Computed values

| Crystal | Case | Theory | Remark | ΔHr at 298 K [eV] |
|---|---|---|---|---|
| overall reaction RhH(PF3)4 (g) + 2 O2 (g) → Rh (s) + 4 POF3 (g) + 1/2 H2 (g) | - | ωB97M-V with measured sublimation enthalpies | this method missed its lab check | -10.06 |
| net deposition reaction WO2Cl2 (g) + 10 SiH3Cl (g) -> WSi2 (s) + 6 SiCl2 (g) + 2 SiO (g) + 15 H2 (g) | - | ωB97M-V with measured sublimation enthalpies and rev-vdW-DF2's formation energy of the solid | this method missed its lab check | 7.80 |
| reaction Co(acac)3(g) + 3 Al(CH3)2Cl(g) → CoAl(s) + 1/2 AlCl3(g) + 3/2 AlCl(g) + 21/4 C2H4(g) + 6 CO(g) + 9/2 CH4(g) | acac: acetylacetonate | ωB97M(2) with measured sublimation enthalpies and rev-vdW-DF2's formation energy of the solid | the same calculation in ωB97M-V missed its lab check | 8.07 |
| reaction RhH(PF3)4(g) + AlH3(N(CH3)3)(g) → RhAl(s) + N(CH3)3(g) + 4 PF3(g) + 2 H2(g) | - | ωB97M(2) with measured sublimation enthalpies and rev-vdW-DF2's formation energy of the solid | the same calculation in ωB97M-V missed its lab check | 0.16 |
| reaction Ni(CH2CHCH2)Cp(g) + 2 SiH4(g) → NiSi2(s) + CpH(g) + CH3CHCH2(g) + 3 H2(g) | - | ωB97M(2) with measured sublimation enthalpies and rev-vdW-DF2's formation energy of the solid | the same calculation in ωB97M-V missed its lab check | -0.99 |
| reaction Ni(PF3)4(g) + SiH3N(CH3)2(g) → NiSi(s) + 4 PF3(g) + CH3NCH2(g) + 2 H2(g) | - | CCSD(T) with measured sublimation enthalpies and rev-vdW-DF2's formation energy of the solid | - | 1.93 |
| reaction IrCp(CO)2(g) + 4 AlH(CH3)2(g) → IrAl(s) + AlCp(g) + 2 Al(CH3)3(g) + 2 CO(g) + H2(g) + 2 CH4(g) | - | ωB97M-V with measured sublimation enthalpies and rev-vdW-DF2's formation energy of the solid | this method missed its lab check | -3.31 |
| reaction Ru(acac)2(CO)2(g) + 6 NH3(g) → Ru(s) + 6 HCN(g) + 6 CO(g) + 13 H2(g) | acac: acetylacetonate | ωB97M(2) with measured sublimation enthalpies | the same calculation in ωB97M-V missed its lab check | 16.26 |